compound	case	method	remark	core-level Ir 4f7/2 binding energy (from the Fermi level, calibrated to one measured line) [eV]	core-level Ir 4f7/2 binding-energy shift (relative to the substrate's own line) [eV]	initial-state part of the Ir 4f7/2 shift (relative to the substrate's own line) [eV]	final-state (screening) part of the Ir 4f7/2 shift (relative to the substrate's own line) [eV]
bare Ir(111)	surface Ir atom (bonded to H and 9 Ir, and to Si of the adsorbate; 0.2 Å above the adsorbate-free surface's top heavy atom) beside the adsorbed product of the step SiH2Cl* → SiH2* + Cl* (earlier: SiH2Cl2 dissociates at its bond to Cl), coverage 0.98 per nm²	r²SCAN ΔSCF on r²SCAN+rVV10 geometries	its lab check passed, but had no case like this; one H had left the Si atom beforehand, which the equation doesn't show; the product may have lower forms	60.76	-0.05	-0.31	0.26